First-principles data

The etch step (*N)2(*NH)Si(OH) + HF(g) + NH3(g) → (*N)2SiF(OH)···*NH2 + NH3(g) (HF adding across the Si-N back bond (to *NH), with NH3 as the proton's relay) on β-Si3N4(0001) with 6.0 OH and 6.0 NH per nm² (1.50 nm² cell) was studied in transition-state theory on RPBE//r2SCAN+rVV10 (remark: r2SCAN+rVV10 missed its lab check on barriers; a higher saddle may lie on the way; a lower path may exist; a proton is already shared or passed in the adsorbed state; the products lie above the transition state; the saddle covers only a later part of the step; the surface is metastable, as it has a lower form), where its log10 of the rate constant in s⁻¹ for reaction from the adsorbed state at 25 °C equals -15.2, its log10 of the rate constant in s⁻¹ for reaction from the adsorbed state at 250 °C equals -3.1 and its log10 of the rate constant in s⁻¹ for reaction from the adsorbed state at 600 °C equals 3.4.
The band of the Si-H stretch of SiH bonded to three Mo (one mode per cell) at the reacting site after the step SiH3(NiPr2) → SiH3* + NiPr2* on pristine Mo(110) (1.1 nm² surface cell) was studied in rev-vdW-DF2 (remark: not checked against measurements; the product may have lower forms), where its IR intensity per cell with the field normal to the surface equals 30 km/mol.
Within r2SCAN molecular dynamics, the recoil ejection of H from the surface of Si0.5Ge0.5(100)-(2×1):H, one H per dimer atom, with an added O areal density of 19.6 nm⁻² (single recoil event of 5.672 eV, H knocked outward at 0° to the surface normal, starting 0.63 Å below the highest atom, 1 H-O bond to the substrate, 1.22 nm² supercell at 0 K) is found to have a net potential-energy increase ΔEp after 1.78 fs of 2.39 eV, a net potential-energy increase ΔEp after 4.49 fs of 4.45 eV, a net potential-energy increase ΔEp after 9.72 fs of 5.06 eV and a net potential-energy increase ΔEp after 16.61 fs of 5.12 eV.
Within r2SCAN+rVV10, the reaction Mg-O-H* + SiCl4 → Mg-O-SiCl3* + HCl (next cycle's ligand exchange; following O-H* + MgCp2 → O-Mg(C5H5)* + CpH and then O-Mg(C5H5)* + H2O → O-Mg(OH)* + CpH; the grafted Mg is bonded to two O and one OH of the surface) on α-cristobalite SiO2(101) at a hydroxyl coverage of 4.9 nm⁻² (one OH per silanol Si) (cell area 1.63 nm²) (remark: the starting surface has a lower form) is found to have a length of the newly formed Si–O bond in the product of 1.58 angstrom and a length of the newly formed H–O bond in the product of 0.99 angstrom.
Within r2SCAN meta-GGA, Co at the Σ9 (221)[1-10] symmetric tilt grain boundary in fcc Ir (substituting for Ir 1.7 Å from the boundary plane, one solute atom per 0.89 nm²) (remark: this method missed its lab check) is found to have an impurity segregation energy with respect to the substitutional position in bulk Ir (negative = attractive) of 0.09 eV.
Within r2SCAN meta-GGA, Ti at a Ni site of the [001] Σ5 (210) symmetric tilt grain boundary in C1 (CaF2-type) NiSi2 (1 solute atom per 1.30 nm²) (remark: not checked against measurements; the cut leaves faces that lie above the crystal's plain ones) is found to have a change in Griffith work of interfacial separation per solute atom (Rice-Wang, negative if embrittling), solute at the energetically preferred site on either fracture surface of -0.05 eV, an areal change in separation energy caused by the solute, for the most favorable site on either fracture surface of -0.01 J m-2 and a free-surface segregation energy from its most stable form, off the lattice sites beside an empty Ni site, in bulk NiSi2 (negative if bound) (solute at its most stable site on either fracture surface) of -2.10 eV.
Within ωB97M-V/SMD//B3LYP-D4, the aqueous cleavage of the In-P bond of In(OH)2(H2O)-PH2 (a cluster model of InP) by OH⁻ (2 further explicit waters, etchant at 1 mol/L, hydrolysis) (remark: this method missed its lab check; the metal has fewer neighbors than in many solids, so may react far more easily than its film; the metal may hold too few waters; ωB97M-V's barriers on metals are below measured ones) is found to have an activation free energy at 25 °C (largest rise from the reactants or any earlier minimum) of 103.7 kJ/mol and a log10 of the per-bond transition state theory rate in s⁻¹ at 25 °C in 1 M etchant of -5.4.
Within r2SCAN+rVV10, a bilayer of WSiGeN4 (N-Ge-N-W-N-Si-N from the bottom) on WSi2N4 with its upper layer shifted 7/12 of the cell's long diagonal from AbBcBbA AbBcBbA stacking (sites lettered from the bottom, anions in capitals, strained to a common lattice, AbBcBbA BcCaCcB is at 1/3) (remark: not checked against measurements) is found to have a ΔE relative to AbBcBbA BcCaCcB stacking of 11.23 meV per unit cell, a vertical separation between the closest atomic planes of neighboring layers of 2.990 angstrom and an electrostatic potential step Δφ across the slab (vacuum above minus below) of 491.8 mV.
Vanadium (V, which isn't a vacancy) on Y's site in cubic Y2O3 [Ia-3] (on the Y site with 6 O neighbours at a mean 2.28 Å, net spin 1 μB at charge +3 and 0 μB at charge +2) was studied in DD-r2SCAN (remark: such values missed their lab check), where its vertical PL energy, conduction band electron captured by the defect at q = +3 equals 4.35 eV.
A Zn atom (bonded to 3 Cu of the surface) of the adsorbed product of the step ZnEt* → Zn* + Et* (earlier: ZnEt2 dissociates at its bond to Et) on bare Cu(111) surface (adsorbed at a surface density of 1.14 × 10¹⁴ per cm²) was studied in r2SCAN on r2SCAN+rVV10 geometries (remark: the product may have lower forms), where its ground-state Bader charge of Zn equals 0.14 e, its atoms-in-molecules (AIM) charge on Zn with the core vacancy present and its charge counted equals 0.32 e and its increase in the adsorbate's Bader electron population with the core hole (an overestimate of the charge transfer) equals 0.81.
A surface Hf atom (bonded to 6 O, and to O of the adsorbate; 1.5 Å below the adsorbate-free surface's top heavy atom) beside the adsorbed product of the step O-ZnEt* + H2O → O-Zn(OH)* + C2H6 (earlier: ZnEt2 binds at O-H and loses Et as C2H6) on (-111)-oriented monoclinic HfO2 after surface hydroxylation (2.3 × 10¹⁴ terminal and 2.3 × 10¹⁴ bridging OH groups/cm²) (adsorbed at a surface density of 0.76 × 10¹⁴ per cm²) was studied in r2SCAN on r2SCAN+rVV10 geometries (remark: the product may have lower forms), where its ground-state Bader charge of Hf equals 2.66 e and its atoms-in-molecules (AIM) charge on Hf with the core vacancy present and its charge counted equals 2.80 e.
Within optB88-vdW//rev-vdW-DF2, dissociation of adsorbed SiF3I into SiF3* and I* on Si-terminated Mo5Si3(110) (remark: the same calculation in rev-vdW-DF2 missed its lab check) is found to have an intrinsic activation energy of the surface step, from the adsorbed reactant of 0.15 eV and a transition-state energy relative to the gas-phase reactant of -0.26 eV.